ωB97X-D3(BJ) run on gaseous S2F2⁻, doublet, anion of: disulfur difluoride finished: min. signed Hirshfeld charge on one F atom = -0.53 e, highest net charge on an individual fluorine atom from Hirshfeld population analysis = -0.26 e, min. signed Hirshfeld charge on one S atom = -0.15 e, highest net charge on an individual sulfur atom from Hirshfeld population analysis = -0.07 e, minimum stockholder (Hirshfeld) spin population at an individual F atom = 0.02, highest Hirshfeld spin population among the fluorine atoms = 0.15
ωB97X-D3(BJ) run on gaseous c-C4H2F6⁺, doublet, rearranged, cation of: 1,1,2,2,3,3-hexafluorocyclobutane finished: min. signed Hirshfeld charge on one F atom = -0.02 e, highest net charge on an individual fluorine atom from Hirshfeld population analysis = 0.05 e, minimum stockholder (Hirshfeld) spin population at an individual F atom = 0.01, highest Hirshfeld spin population among the fluorine atoms = 0.08
ωB97X-D3(BJ) run on gaseous C6F6⁻, doublet, anion of: hexafluorobenzene finished: min. signed Hirshfeld charge on one F atom = -0.14 e, highest net charge on an individual fluorine atom from Hirshfeld population analysis = -0.11 e, min. signed Hirshfeld charge on one C atom = -0.08 e, highest net charge on an individual carbon atom from Hirshfeld population analysis = -0.03 e, minimum stockholder (Hirshfeld) spin population at an individual F atom = 0.03, highest Hirshfeld spin population among the fluorine atoms = 0.06